Simulation summary

Compound	Space group	Case	Functional	Remark	Result
OH-terminated α-Al$_{2}$O$_{3}$(0001) with terminal and bridging OH densities of 5.1 and 5.1 nm⁻², respectively	-	surface Al atom (bonded to 4 O, and to Br of the adsorbate; 1.6 Å below the adsorbate-free surface's top heavy atom) beside reacted HBr (split into Br (on Al) and H (on O)), at a coverage of 0.73/nm²	r²SCAN on r²SCAN+rVV10 geometries	other products may be lower	Bader charge of Al (ground state) 2.48 e; Bader charge of Al (with the core hole, counting its charge) 2.80 e
zinc-blende AlAs	F-43m	Be on Al's site next to Te on As's site, charge 0, atom: Al with 3 As at 2.44 Å and 1 Te at 2.67 Å, 2.7 Å from the defect	DFT (r2SCAN)	-	Bader charge of Al (ground state) 1.97 e; change in the Bader charge of Al (from the perfect crystal) -0.02 e
4H-SiC	-	defect pair of Si-site Al and Si-site As, 4H polytype, charge 0, on the Si site with 4 C at 1.89 to 1.90 Å and the Si site with 4 C at 1.88 to 1.89 Å, atom: Al with 4 C at 1.97 to 1.99 Å, part of the defect	DFT (r2SCAN)	-	Bader charge of Al (ground state) 2.30 e
clean (111) surface of aluminum	-	surface Al atom (bonded to 9 Al, and to C of the adsorbate; 0.1 Å above the adsorbate-free surface's top heavy atom) beside reacted hexafluorobutadiene (split into 2 × F (on Al) and C4F4 (on Al)), at a coverage of 0.91/nm²	r²SCAN on r²SCAN+rVV10 geometries	other products may be lower	Bader charge of Al (ground state) 0.79 e; Bader charge of Al (with the core hole, counting its charge) -0.38 e